Simulation summary

At the r²SCAN level, an In atom (neighbours O at 2.11, 2.17, 2.20, 2.32 and 2.40 Å; H at 1.82 Å; nearest metal Ga at 3.04 Å; 1.82 Å from the defect) at an O vacancy holding one H (charge -1; as H on metal; the missing O was bonded to 2 In and 1 Ga; nearest metals In at 1.9 Å, In at 2.5 Å, Ga at 3.1 Å, Ga at 3.7 Å and Ga at 3.8 Å) in amorphous InGaZnO4 (remark: not checked against measurements; a learned potential made the glass; it may ionize in a larger cell; metals trap two of the electrons, and in HSE06 such forms are almost never as stable as charge +1; without the cell's charged background, about 0.2 eV higher per unit of positive charge; with the core hole its sign may differ) shows an In 1s XPS binding energy shift (initial-state approximation) referenced to the mean of all In sites in the defect-free film of -0.27 eV and a ΔEB(In 1s, initial state) with respect to the same site in the defect-free cell of 0.23 eV.